Computed values

r²SCAN run on MgScAuPt [P4mm], in the MgScIrPt lattice finished: calculated band gap = 0.00 eV